alpha-quartz SiO2, Hf-Ge pair (Hf(Si)–Ge(Si)), charge -1, spin 1/2, about C1 symmetry, nucleus: Hf with 5 O at 1.92 to 2.55 Å, part of the defect, 3.14 Å from the atom with the most spin by PBEsol on HSE06 geometries (remark: a lower, rearranged state exists) -> spin-up minus spin-down electron count in the atom's Voronoi cell 0.004 electrons
HfO2(-111) (monoclinic, hydroxylated, 2.3 terminal OH nm⁻² + 2.3 bridging OH nm⁻²), Cr atom (in C5CrO5; bonded to 5 C, and to O of the surface) of the adsorbed product of the step Cr(CO)6 → Cr(CO)5* + CO, θ = 0.76 nm⁻² by HSE06 ΔSCF on r2SCAN+rVV10 geometries (remark: not checked against measurements; the product may have lower forms; less sure for a transition metal in a compound) -> ΔEB(Cr 2p3/2) relative to Cr bound to 6 C in Cr(CO)6(g) -1.26 eV
ZrSiO4 in I41/amd, La on Zr's site next to Y on Zr's site, charge 0, spin 1, about C1 symmetry, nucleus: O with 1 Si at 1.65 Å and 2 Zr at 2.18 to 2.30 Å, 2.27 Å from the atom with the most spin by HSE06 (remark: the defect's images may have set the spin's place) -> spin-up minus spin-down p occupation in the atom's PAW sphere 0.264 electrons
MgO in Fm-3m, Ga-B pair (Ga(Mg)–B(Mg)), charge-state-specific ground-state geometry by r²SCAN (remark: not checked against measurements) -> E(+2/0) - E_VBM 4.25 eV, ∂(ε(+2/0) − E_VBM)/∂P 34 meV/GPa, rate of change with pressure of EC − ET for the (+2/0) level 27 meV/GPa